First-principles data

Within r2SCAN, ZnPtTiMg [F-43m] is found to have a Mg–Pt nearest-neighbor distance of 2.72 Å, a Mg–Zn nearest-neighbor distance of 2.72 Å and a Ti–Pt nearest-neighbor distance of 2.72 Å.
Within r2SCAN+rVV10 shifted to the HSE06 gap, GaTlNa2Se4 [I-42m] is found to have an ordinary-ray index of refraction at a wavelength of 589 nm of 2.92 and a n_c(589 nm) of 3.38.
Al4IrBa [Pmma] was studied in r2SCAN, where its reflection dip wavelength λ_dip equals 430 nm and its reflectance at the local minimum of the reflection spectrum equals 45 %.
Within r2SCAN, CoTaAs [P-62m] is found to have an unscreened plasma frequency of 2.32 eV, a root mean square (RMS) electron velocity on the Fermi surface of 2.05 ×10⁵ m/s, a ρ_0λ product of 21.9 ×10⁻¹⁶ Ω m², a lowest plasma frequency ω_p of 2.11 eV, an ω_p,max of 2.69 eV and a best-axis ρλ of 17.5 ×10⁻¹⁶ Ω m².
ordered Rb0.5K0.5FeS2 [C2] was studied in r2SCAN+rVV10, where its rate of change of the band gap with pressure equals -35.0 meV/GPa, its theoretical volume deformation potential of the band gap a_V equals 0.76 eV, its theoretical derivative of the smallest direct gap with respect to ln V equals 0.80 eV, its slope of ln(magnetic moment) vs. ln(volume) equals 0.21 and its K equals 21.7 GPa.
YFeBN [P4/nmm] was studied in r2SCAN, where its net spin moment equals 0.00 μB/atom.
Within r2SCAN, SrRh6Sb3As [P-6m2] is found to have an average partial charge on strontium by Bader partitioning of 1.35 e, an average partial charge on rhodium by Bader partitioning of -0.36 e, an average partial charge on antimony by Bader partitioning of 0.24 e and an average partial charge on arsenic by Bader partitioning of 0.09 e.
Al3PuB4O12 [C2] was studied in r2SCAN, where its energy above the ground-state hull equals 0.0 meV per atom, its cohesive energy (E_coh) equals 6.66 eV per atom, its mass density equals 5.05 g/cm³ and its SOC-corrected formation energy equals -3.010 eV per atom.
PtIr5Sc6 [Cmmm] was studied in r2SCAN, where its μ_0M equals 0.015 T and its spin polarisation at the Fermi level equals 23 %.
Rh5Mg2Ge [Pbam] was studied in r2SCAN, where its average partial charge on magnesium by Bader partitioning equals 1.61 e, its average partial charge on rhodium by Bader partitioning equals -0.71 e and its average partial charge on germanium by Bader partitioning equals 0.35 e.
Sr3GeSe4 [Pmn21] was studied in r2SCAN+rVV10, where its hole effective mass along c equals 0.55 m_0, its hole effective mass along the b axis equals 0.56 m_0 and its hole effective mass along the a axis equals 6.0 m_0.
RuRhCuGe [F-43m] was studied in r2SCAN (remark: metallic, and in good metals electrons carry most of the heat), where its B/G ratio equals 2.46, its longitudinal speed of sound equals 5.78 km/s, its S-wave velocity V_S equals 2.97 km/s, its mean sound velocity v_m equals 3.32 km/s, its Debye temperature T_D equals 420 K and its minimum lattice thermal conductivity κ_min equals 1.2 W m⁻¹ K⁻¹.